DFT results

According to r2SCAN+rVV10, the reaction [C4H10O3P]H* + Hf(NEtMe)4 → [C4H10O3P]Hf(NEtMe)3* + HNEtMe (Hf(NEtMe)4 = tetrakis(ethylmethylamido)hafnium) at a full inhibitor layer of butylphosphonic acid (bound by BuPO3H2 → PC4H10O3* + ½ H2; 5.7 per nm²), less one molecule per cell, on bare Ru(0001) (1.57 nm² cell) (remark: not checked against measurements; a higher saddle may lie on the way; from a constrained structure, not a true saddle; the reference layer relaxed to a lower form) has an E$_{TS}$ − E(separated reactants) of 1.40 eV and an E$_{TS}$ − E$_{IS}$, with the adsorbed state as initial state (IS) of 2.09 eV.
According to r2SCAN, an O atom (neighbours Ga at 1.87 Å (which has 4 O), In at 2.02 Å (4 O), Zn at 2.17 Å (4 O); 1.84 Å from the defect) at an O vacancy (charge +2; the missing O was bonded to 1 In, 2 Ga and 1 Zn; nearest metals Ga at 1.9 Å, Ga at 2.0 Å, Zn at 2.1 Å, In at 2.5 Å and Zn at 3.7 Å) in a-InGaZnO$_{4}$ (low density, 5.24 g/cc) (remark: not checked against measurements; a learned potential made the glass; includes a lasting rearrangement of the glass; without the cell's charged background, about 0.2 eV higher per unit of positive charge; with the core hole its sign may differ) has an initial-state O 1s core-level shift (CLS) from the mean O binding energy in the defect-free film of 0.06 eV and an initial-state oxygen 1s core-electron binding energy minus that of the same atom without the defect of 0.86 eV.
According to r2SCAN ΔSCF on r2SCAN+rVV10 geometries, a C atom (in C4H11O3Si; bonded to 2 H, O and C; one of 2 alike) of the adsorbed product of the step O-Si(OEt)3* + H2O → O-Si(OH)(OEt)2* + EtOH (earlier: Si(OEt)4 binds at O-H and loses OEt as EtOH) on α-cristobalite SiO$_{2}$(101) surface with 4.9 single silanol groups per nm² (0.61 nm⁻² coverage) (remark: not checked against measurements; the product may have lower forms) has a core-level C 1s binding-energy shift (relative to C bonded to 2 H, O and C in gaseous Si(OEt)4) of 0.17 eV, an initial-state part of the C 1s shift (relative to C bonded to 2 H, O and C in gaseous Si(OEt)4) of 0.69 eV and a final-state (screening) part of the C 1s shift (relative to C bonded to 2 H, O and C in gaseous Si(OEt)4) of -0.52 eV.
At the r2SCAN+rVV10 level, the reaction Mo(cht)(CO)2* + H2 → Mo(cht)(CO)(H2)* + CO on amorphous Si$_{3}$N$_{4}$ (4.3 NH$_{2}$/nm², 4.3 NH/nm²) after the reaction Mo(cht)(CO)$_{3}$ → Mo(cht)(CO)$_{2}$* + CO (1.16 nm² periodic slab model) (remark: not checked against measurements; its edge-sharing tetrahedra may be unusually reactive; one patch of a glass that a learned potential made; the slab has a lower form) shows an E$_{TS}$ − E$_{IS}$, with the adsorbed state as initial state (IS) of 2.00 eV, an E$_{TS}$ − E(separated reactants) of 1.92 eV, an E(adsorbed products) − E(separated reactants) of 1.30 eV, a reaction energy including product desorption, relative to the separated reactants of 1.48 eV and a gaseous product desorption energy of 0.18 eV.